DFT results

Formula & Symmetry & Theory & Result \\
\hline
Na2BaMnF6 & R3 & r2SCAN+U & site-projected magnetic moment of Mn 4.27 Bohr magnetons \\
Ba4SrZn5 & #123 & DFT (r2SCAN) & ε2^inter(0.5 eV) 42; ε2^inter(0.75 eV) 32; ε2^inter(1 eV) 27; ε2^inter(1.25 eV) 16; ε2^inter(1.5 eV) 11; ε2^inter(2 eV) 12 \\